* WS2, S recoil, 2H polytype, bonded to 3 W, 150-atom cell at 0 K, at r2SCAN+rVV10's lattice, kicked about 3° off the line of one of its bonds, away from that neighbour, 98° from pointing at a bonded neighbour, 133° from the c axis, on a line that passes 0.3 Å from the S atom 4.8 Å ahead: r2SCAN molecular dynamics maximum PKA displacement at a recoil energy of 6.91 eV 1.72 angstrom, maximum PKA displacement at a recoil energy of 8.29 eV 2.26 angstrom, maximum PKA displacement at a recoil energy of 9.09 eV 2.56 angstrom, maximum PKA displacement at a recoil energy of 9.95 eV 4.72 angstrom